Computed values

Crystal; Space group; Case; Functional; Remark; Result
L21 ZrCo2Ga; -; +2% biaxial strain in the (001) plane; GGA-PBEsol; -; "density 8.514 g/cm³; mean distance to the nearest neighbour 2.605 Å; shortest distance from Co to its first shell of neighbours 2.605 Å; longest distance from Co to its first shell of neighbours 2.605 Å; strain normal to the (001) plane -2.089 %"
Y-Hg-Al compound Y3Hg4Al2; C2/m, monoclinic; -; GGA-PBEsol; without LO-TO splitting; top optical phonon 287 cm⁻¹